{"formula": "unsaturated Si bond (back bonds to two Si and one O) near SiO2/Si(001), model 3", "case": "0.7 Å into the Si from interface 2, total charge 0, reaction: Si• + H2O → Si-OH + H", "xc": "RPBE", "remark": "one path at one site in one model; the bonds that change differ from those named; the released atom ends up bonded, not free; only one step of a longer route, starting from an intermediate; not checked against measurements", "energy of the transition state relative to the neutral dangling bond alone and H2O in the gas [eV]": 1.44, "energy of the final state relative to the neutral dangling bond alone and H2O in the gas [eV]": 0.65}